Simulation summary

Compound; Symmetry; Method; net magnetization [Bohr magnetons per atom]
3R-Ta2CS2; R-3m; r2SCAN+D4; 0.00
NiTiTeO₆; No. 102; DFT-HSE06; 0.00